First-principles data

Within DD-RSH-CAM with spin-orbit coupling, Cs2I5Br (space group Cm) is found to have a computed smallest vertical gap relative to the band gap Eg, both from DD-RSH-CAM of 0.01 eV.
Li3ClF6 (space group Cm) was studied in DD-RSH-CAM, where its computed smallest vertical gap relative to the band gap Eg, both from DD-RSH-CAM equals 0.10 eV.
Li4AgCl5 (space group R-3m) was studied in DD-RSH-CAM with spin-orbit coupling, where its computed smallest vertical gap relative to the band gap Eg, both from DD-RSH-CAM equals 0.00 eV.
Within DD-RSH-CAM with spin-orbit coupling, Cs2NbSbO6 (space group P21/m) is found to have a computed smallest vertical gap relative to the band gap Eg, both from DD-RSH-CAM of 0.13 eV.
Within DD-RSH-CAM with spin-orbit coupling, Zn2(BO3)(OH) (space group P21) is found to have a computed smallest vertical gap relative to the band gap Eg, both from DD-RSH-CAM of 0.19 eV.
Na2ZnSiS4 (space group I-4) was studied in DD-RSH-CAM with spin-orbit coupling, where its computed smallest vertical gap relative to the band gap Eg, both from DD-RSH-CAM equals 0.00 eV.
Within DD-RSH-CAM with spin-orbit coupling, Ag2CdTeI2 (space group Imm2) is found to have a computed smallest vertical gap relative to the band gap Eg, both from DD-RSH-CAM of 0.00 eV.
Na4BaAs2 (space group R-3m) was studied in DD-RSH-CAM with spin-orbit coupling, where its computed smallest vertical gap relative to the band gap Eg, both from DD-RSH-CAM equals 0.00 eV.
Within DD-RSH-CAM with spin-orbit coupling, BaAg2GeS4 (space group I-42m) is found to have a computed smallest vertical gap relative to the band gap Eg, both from DD-RSH-CAM of 0.45 eV.
Within DD-RSH-CAM with spin-orbit coupling, CsGaSe2-mC16 (space group C2/c) is found to have a computed smallest vertical gap relative to the band gap Eg, both from DD-RSH-CAM of 0.03 eV.
chalcopyrite lithium aluminum ditelluride was studied in DD-RSH-CAM with spin-orbit coupling, where its computed smallest vertical gap relative to the band gap Eg, both from DD-RSH-CAM equals 0.00 eV.
Ca2SeS (space group R-3m) was studied in DD-RSH-CAM with spin-orbit coupling, where its computed smallest vertical gap relative to the band gap Eg, both from DD-RSH-CAM equals 0.97 eV.
InTeCl (indium telluride chloride) (space group P21/c) was studied in DD-RSH-CAM with spin-orbit coupling, where its computed smallest vertical gap relative to the band gap Eg, both from DD-RSH-CAM equals 0.00 eV.
Na2CdZnP2 (space group Pmmn) was studied in DD-RSH-CAM with spin-orbit coupling, where its computed smallest vertical gap relative to the band gap Eg, both from DD-RSH-CAM equals 0.00 eV.
BaCaCl8 (space group C2/m) was studied in DD-RSH-CAM with spin-orbit coupling, where its computed smallest vertical gap relative to the band gap Eg, both from DD-RSH-CAM equals 0.02 eV.
Within DD-RSH-CAM with spin-orbit coupling, Cd3SnSe5 (space group P1) is found to have a computed smallest vertical gap relative to the band gap Eg, both from DD-RSH-CAM of 0.00 eV.
Cs3KHBr5 (space group P63/m) was studied in DD-RSH-CAM with spin-orbit coupling, where its computed smallest vertical gap relative to the band gap Eg, both from DD-RSH-CAM equals 0.00 eV.
Within DD-RSH-CAM with spin-orbit coupling, Li4ZnO3 (space group I-4m2) is found to have a computed smallest vertical gap relative to the band gap Eg, both from DD-RSH-CAM of 0.00 eV.
Cs2TeSe2 (space group Cmc21) was studied in DD-RSH-CAM with spin-orbit coupling, where its computed smallest vertical gap relative to the band gap Eg, both from DD-RSH-CAM equals 0.03 eV.
Na7(HPO4)2(PO4) (space group Pmn21) was studied in DD-RSH-CAM, where its computed smallest vertical gap relative to the band gap Eg, both from DD-RSH-CAM equals 0.18 eV.
CaMgZnN2 (space group P3m1) was studied in DD-RSH-CAM with spin-orbit coupling, where its computed smallest vertical gap relative to the band gap Eg, both from DD-RSH-CAM equals 0.00 eV.
ZnBe(SeCN)4 (space group P-4) was studied in DD-RSH-CAM with spin-orbit coupling, where its computed smallest vertical gap relative to the band gap Eg, both from DD-RSH-CAM equals 0.10 eV.
Within DD-RSH-CAM with spin-orbit coupling, MgIn2Se4 (magnesium indium selenide) (space group Imma) is found to have a computed smallest vertical gap relative to the band gap Eg, both from DD-RSH-CAM of 0.02 eV.
BaGa2Se4 (space group Cccm) was studied in DD-RSH-CAM with spin-orbit coupling, where its computed smallest vertical gap relative to the band gap Eg, both from DD-RSH-CAM equals 0.24 eV.